{"formula": "(110) tetragonal B1 Cu1 O2 surface", "sg": "I-42d, No. 122", "case": "12.2 Å film", "xc": "HISS", "calculated band gap [eV]": 3.96}
{"formula": "Ca3PtAl3Sn2", "case": "(10-10) film, about 12 Å thick (on the ordered crystal's own axes), with Li for the outermost Ca", "xc": "GGA-PBEsol", "density of states within about 0.2 eV of the Fermi level [states/eV per atom]": 0.504}
{"formula": "Cu1 Sr1", "case": "(11-20)-oriented slab, about 8 Å thick, with Ag for the outermost Cu", "xc": "HSE", "remark": "doubtful: this k-mesh is coarse for a metal", "work function [eV]": 2.94}
{"formula": "monoclinic Co2 Fe1 Ni2 Pt5", "sg": "P2/m, No. 10", "xc": "PET-OMat-S (machine-learned potential)", "remark": "without LO-TO splitting", "top optical phonon [cm⁻¹]": 252}